Computed values

r²SCAN predicts that MgAg2La in Fm-3m (remark: doubtful: the cell and its end members may not have kept one structure) has an energy of mixing from Mg3La and Ag3La in the Fm-3m structure of -98.97 meV/atom.
r²SCAN gives Mg2AgLa in Fm-3m (remark: doubtful: the cell and its end members may not have kept one structure) an energy of mixing from Mg3La and Ag3La in the Fm-3m structure of 59.88 meV/atom.